Q: What does LDA give for PtNi2Ge4 (R-3m)?
A: The formation energy per atom is -0.4 eV atom⁻¹.

Q: What does r2SCAN+D3(BJ) give for rhombohedral ZnAg<sub>2</sub>Ti<sub>4</sub>Mg (R-3m)?
A: The formation energy per atom is 0.1 eV atom⁻¹.

Q: What does MS1 give for rhombohedral Ga<sub>6</sub>BAs<sub>7</sub> (R3m) (remark: doubtful: it includes the strain energy of another functional's geometry)?
A: The formation energy per atom is -0.2 eV atom⁻¹.

Task: estimate the PBEsol result for tetragonal TiHfPb<sub>2</sub>O<sub>6</sub> (P4/mmm).
Answer: formation energy per atom -2.5 eV atom⁻¹

Q: What does PBEsol+D3 give for monoclinic CuBS<sub>2</sub> (P2<sub>1</sub>) (remark: doubtful: it includes the strain energy of another functional's geometry)?
A: The formation energy per atom is -0.4 eV atom⁻¹.

Q: What does MACE-MPA-0+D3(BJ) (machine-learned potential) give for Cu2CoI4 (Fmm2)?
A: The formation energy per atom is -0.3 eV atom⁻¹.

Q: What does vdW-DF2 give for monoclinic Au<sub>3</sub>Pd<sub>2</sub>La<sub>2</sub> (C2/m) (remark: doubtful: it includes the strain energy of another functional's geometry)?
A: The formation energy per atom is -0.8 eV atom⁻¹.

Q: What does MACE-MPA-0 (machine-learned potential) give for tetragonal Cu<sub>5</sub>Cr (P4/mmm) (remark: not the ground state)?
A: The formation energy per atom is 0.1 eV atom⁻¹.

Task: estimate the r2SCAN result for orthorhombic PdIr<sub>3</sub>Sc<sub>4</sub> (Cmmm).
Answer: formation energy per atom -1.1 eV atom⁻¹

Task: estimate the AM05 result for tetragonal ZrAuP2 (P4/nmm).
Answer: formation energy per atom -0.6 eV atom⁻¹

Task: estimate the r2SCAN+rVV10 result for Ir3Se4 (R-3m).
Answer: formation energy per atom -0.1 eV atom⁻¹

Task: estimate the GAM result for orthorhombic PdCd<sub>2</sub>Ba (Cmcm) (remark: doubtful: it includes the strain energy of another functional's geometry).
Answer: formation energy per atom -0.3 eV atom⁻¹

Task: estimate the r2SCAN+D3(BJ) result for monoclinic SnHfS<sub>3</sub>Se (Cm).
Answer: formation energy per atom -1.1 eV atom⁻¹

Task: estimate the N12 result for rhombohedral VTi<sub>3</sub>C<sub>2</sub>N<sub>2</sub> (R-3m).
Answer: formation energy per atom -1.2 eV atom⁻¹

Task: estimate the mBEEF result for BeCu2ZrS4 (P1) (remark: doubtful: it includes the strain energy of another functional's geometry).
Answer: formation energy per atom -1.0 eV atom⁻¹

Task: estimate the RPA@r2SCAN result for rhombohedral InSbF<sub>6</sub> (R-3).
Answer: formation energy per atom -2.3 eV atom⁻¹

Q: What does PBEsol give for tetragonal Ir<sub>4</sub>Cr (I4/m)?
A: The formation energy per atom is -0.1 eV atom⁻¹.

Q: What does MACE-MPA-0 (machine-learned potential) give for PbSrSc4O8 (P-31m)?
A: The formation energy per atom is -3.0 eV atom⁻¹.

Q: What does HSE06 give for Rh5Ni3 (I-4m2) (remark: doubtful: it includes the strain energy of another functional's geometry)?
A: The formation energy per atom is 0.0 eV atom⁻¹.

Q: What does LDA give for Ru3Co (Imm2) (remark: doubtful: it includes the strain energy of another functional's geometry)?
A: The formation energy per atom is 0.1 eV atom⁻¹.

Task: estimate the HSE06 result for monoclinic Bi<sub>2</sub>InMgPd<sub>8</sub>Mn<sub>4</sub> (C2/m).
Answer: formation energy per atom -0.7 eV atom⁻¹

Task: estimate the r2SCAN-L result for trigonal NiCo<sub>7</sub>Ir<sub>2</sub> (P3m1) (remark: doubtful: it includes the strain energy of another functional's geometry).
Answer: formation energy per atom 0.1 eV atom⁻¹

Q: What does HSE06 give for stishovite (silica)?
A: The formation energy per atom is -2.8 eV atom⁻¹.
Experiment gives SiO2 (P42/mnm) a formation enthalpy of -874.4 kJ/mol (stishovite, 298 K).

Task: estimate the MS-PBEl result for tetragonal Al<sub>3</sub>FeRu<sub>4</sub> (P4/mmm) (remark: doubtful: it includes the strain energy of another functional's geometry).
Answer: formation energy per atom -0.6 eV atom⁻¹